r2SCAN meta-GGA run on Sc-Hf-Ir compound Sc₂Hf₂Ir₃ [R-3m], Pd-on-Ir substitution (11-fold site), 1/21 substitution finished: density of states within about 0.4 eV of the Fermi energy = 0.335 states/eV per atom
DFT-LDA run on GaBPSb [Cm], Se-on-P substitution (next to 1 B), 1/6 substitution (remark: doubtful: it includes the strain energy of another functional's geometry) finished: substitution energy = 0.97 eV
r2SCAN meta-GGA run on SnSi2Ge3 [P-4m2], C substituting for Ge (site 2 of 4), 1 in 12 finished: substitution energy = 1.90 eV
r2SCAN meta-GGA run on β-CuGaO₂, In-on-Ga substitution, 6.25% In doping finished: lattice constant a = 5.382 Å, b lattice parameter = 6.495 Å, c = 5.444 Å, average bond length at the dopant site (4 nearest neighbors) = 2.080 Å, per-atom volume change ΔV/V0 = 1.087 %
HSE06 hybrid DFT run on V2FeGa [Ama2], (110) surface, 9.3 Å film (remark: doubtful: it includes the strain energy of another functional's geometry) finished: surface energy γ = 2.61 J/m2
HSE06 hybrid DFT run on V₄SnC₂Se [P-6m2], (11-20) surface, 4.6 Å slab (remark: doubtful: it includes the strain energy of another functional's geometry) finished: surface energy γ = 1.75 J/m2
MS1 run on Ga3BAs4 [P1], neutral As vacancy (site 1 of 4), 32-atom cell, from the pure elements (remark: doubtful: it includes the strain energy of another functional's geometry) finished: formation enthalpy = 2.82 eV
HSE06 hybrid DFT run on CsHgBrI₂ [P2₁/m], (110) surface, 10.2 Å slab finished: E_vac − E_VBM = 7.05 eV
TM run on Mg-Au-Ag compound Mg₂AuAg, (110)-oriented film, ~9 Å thick, outermost Ag replaced by Cu (remark: doubtful) finished: density of states within about 0.2 eV of the Fermi energy = 0.361 states/eV per atom
r²SCAN+SOC run on Ca₂Ni₄AlSi₃ (calcium nickel aluminum silicide) [C222], Ge-on-Si substitution (4-fold site), 1/9 substitution finished: substitution energy = 0.19 eV
SevenNet-l3i5 (machine-learned potential) run on Co-Zn compound Co₃Zn [P-6m2], neutral vacant Zn site, Zn-rich environment, 36 atoms per supercell finished: formation enthalpy = 0.45 eV
MS-B86bl run on Ag-Cu compound Ag₃Cu [R-3m], (11-20) surface, 7.0 Å slab finished: density of states within about 0.2 eV of the Fermi energy = 0.272 states/eV per atom